DFT results

Mn at the (11-21)[1-100] symmetric tilt grain boundary in hcp Ru, substituting for Ru, 4.77 solute atoms per nm² by r2SCAN meta-GGA => shortest manganese-ruthenium distance 2.49 Å, Bader partial charge on the Mn solute 0.72 e, normal expansion relative to the clean grain boundary -0.04 Å, manganese solute magnetic moment 3.19 μ_B